First-principles data

According to r²SCAN, a dilute S solute in D019 Mn3Ga (P63/mmc) (remark: it replaces Mn; with a chemical potential of -0.08 eV for the replaced atom) has a heat of solution from its element of -0.23 eV.
According to r²SCAN, a single vanadium impurity atom in CaIrZn₃ (P4/nmm) (remark: it replaces Zn; with a chemical potential of -0.19 eV for the replaced atom) has a heat of solution from its element of 0.60 eV.
According to r²SCAN, a dilute Hf solute in ThRh2Ge2 (I4/mmm) (remark: it replaces Th; with a chemical potential of -2.18 eV for the replaced atom) has a heat of solution from its element of -0.49 eV.
According to r²SCAN, a single tin impurity atom in Cr₅Ge₃ (I4/mcm) (remark: it replaces Ge; with a chemical potential of -0.03 eV for the replaced atom) has a heat of solution from its element of 0.76 eV.
At the r²SCAN level, a single rhodium impurity atom in CuAu-type NiPt (remark: it replaces Pt; with a chemical potential of -0.22 eV for the replaced atom) shows a heat of solution from its element of 0.06 eV.
At the r²SCAN level, a dilute Fe solute in Ag (Fm-3m) (remark: it replaces Ag) shows a heat of solution from its element of 1.25 eV, a heat of solution at saturation of 1.25 eV, a change of volume of -3.4 Å³ per solute atom and a solute moment of 3.2 μB.
According to r²SCAN, a dilute Mg solute in ScSbSe (P4/nmm) (remark: it replaces Sc; with a chemical potential of -2.24 eV for the replaced atom) has a heat of solution from its element of -1.10 eV.
According to r²SCAN, a single antimony impurity atom in alpha-Ta₅Si₃ (I4/mcm) (remark: it replaces Si; with a chemical potential of -1.54 eV for the replaced atom) has a heat of solution from its element of 0.26 eV.